DFT results

Task: estimate the ωB97M-V//r²SCAN+rVV10 result for the etch step (*Ge)(*GeH)(*Si)SiH + HCl(g) → (*Ge)(*GeH)(*Si)SiCl + H2(g) (HCl replacing H) on (100)-(2×1) Si0.5Ge0.5 with one H on each dimer atom (at a site where one Si atom starts bonded to H at 1.49, Si at 2.36, Ge at 2.40, Ge at 2.45 Å, 1.22 nm² cell) (remark: r2SCAN+rVV10 missed its lab check on barriers; one random arrangement of the alloy).
Answer: energy barrier from the adsorbed state 1.37 eV, transition state energy with respect to the separated reactants 1.18 eV, transition-state energy relative to the adsorbed products 2.05 eV and highest overall barrier between any state and a later state, with the desorption step counted 1.37 eV

Q: What does rev-vdW-DF2//r²SCAN+rVV10 give for the reaction O-H* + Mo(NtBu)2(NMe2)2 → O-Mo(NtBu)(NHtBu)(NMe2)2* (Mo(NtBu)2(NMe2)2 = bis(tert-butylimido)bis(dimethylamido)molybdenum) on amorphous MoO3 with 4.1 OH per nm² (a model of molybdenum's native oxide) (1.46 nm² cell) (remark: r2SCAN+rVV10 missed its lab check on barriers; a lower path may exist; an electron probably moves on adsorption; one patch of a glass that a learned potential made; the adsorbed molecule is an ion)?
A: The reaction barrier from the adsorbed state is 0.30 eV.

Task: estimate the rev-vdW-DF2//r²SCAN+rVV10 result for the reaction SiMe3(NMe2) → SiMe3* + NMe2* (dissociative adsorption) on InAs(110) surface, no adsorbates or surface termination groups (1.57 nm² cell) (remark: r2SCAN+rVV10 missed its lab check on barriers).
Answer: energy barrier measured from the adsorbed state 1.54 eV, ETS relative to separated reactants 0.66 eV, backward reaction barrier 0.77 eV and ΔE‡_overall, largest rise from any state to a subsequent one 1.54 eV

Task: estimate the rev-vdW-DF2//r²SCAN+rVV10 result for the reaction O-H* + ZnMe2 → O-ZnMe* + CH4 (first ligand exchange) on hydroxylated beta-Ga2O3 (010) surface with 5.8 terminal and 5.8 bridging OH groups per square nanometre (1.37 nm² cell) (remark: r2SCAN+rVV10 missed its lab check on barriers).
Answer: energy barrier measured from the adsorbed state 0.39 eV, ETS relative to separated reactants -0.14 eV, energy barrier of the reverse surface reaction, from adsorbed products 1.66 eV and energetic span δE, max(Ej − Ei) with state j after state i, desorption included 0.39 eV

Task: estimate the HSE06-D3(BJ)//r²SCAN+rVV10 result for the reaction N-H* + SiH3(NiPr2) → N-SiH3* + HNiPr2 (first ligand exchange) on AlN(10-10) with Al-NH2 and N-H surface groups, one on each top Al and N atom (0.93 nm² cell) (remark: r2SCAN+rVV10 missed its lab check on barriers; a higher saddle may lie on the way).
Answer: energy barrier measured from the adsorbed state 0.75 eV, ETS relative to separated reactants 0.16 eV, energy barrier of the reverse surface reaction, from adsorbed products 0.83 eV and energetic span δE, max(Ej − Ei) with state j after state i, desorption included 0.78 eV

Task: estimate the RPBE//r²SCAN+rVV10 result for the etch step (*Si)(*SiH)2SiH + H2(g) → (*SiH)2SiH2 + *SiH (H2 breaking the Si-Si back bond) on H-terminated Si(110) (one H per surface Si atom) (1.25 nm² cell) (remark: r2SCAN+rVV10 missed its lab check on barriers).
Answer: activation energy Ea with respect to the adsorbed reactant state 2.75 eV, TS energy relative to isolated reactants 2.76 eV and ΔE‡_rev 2.23 eV

Q: What does ωB97M-V//r²SCAN+rVV10 give for the reaction O-H* + SiH4 → O-SiH3* + H2 on a-SiO2 (4.1 OH/nm²) (1.45 nm² cell) (remark: r2SCAN+rVV10 missed its lab check on barriers; one patch of a glass that a learned potential made; the slab has a lower form)?
A: The reaction barrier from the adsorbed state is 1.82 eV and the ETS relative to the separated reactants is 1.45 eV.

Q: What does rev-vdW-DF2//r²SCAN+rVV10 give for the reaction Ru(chd)(CO)3 → C9H7O3Ru* + H* (by C-H scission; Ru(chd)(CO)3 = tricarbonyl(1,3-cyclohexadiene)ruthenium) on bare (111) face of platinum (1.07 nm² cell) (remark: r2SCAN+rVV10 missed its lab check on barriers; its electronic state is in doubt; the adsorbed molecule has a nearly broken bond)?
A: The reaction barrier from the adsorbed state is 0.62 eV.